Formula & Space group & Case & Method & Remark & Result \\
\hline
RbFePBr & Cc & - & LDA & doubtful & electronic density of states near the Fermi level (within about 0.2 eV) 0.643 states/eV per atom \\
Al4C2Ge & R3m, No. 160 & - & rev-vdW-DF2 & - & electronic density of states near the Fermi level (within about 0.2 eV) 0.259 states/eV per atom \\
WC (tungsten monocarbide) & R3m, No. 160 & (0001)-plane biaxial strain: -2.4% & vdW-DF-C09 & - & electronic density of states near the Fermi level (within about 0.2 eV) 0.374 states/eV per atom; ⟨vF⟩ 4.604 10⁵ m/s; E_strain 27.10 meV/atom; ⟨σ∥⟩ (tension positive) -18.48 GPa \\
CoPdNi & P3m1 & - & PBEsol & - & electronic density of states near the Fermi level (within about 0.2 eV) 1.205 states/eV per atom; ⟨vF⟩ 3.054 10⁵ m/s; DOS spin polarization near EF -71.45 %; largest atomic spin magnetic moment 1.814 Bohr magnetons; free-carrier plasma energy averaged over all directions 6.386 eV; ωp (basal plane) 6.763 eV \\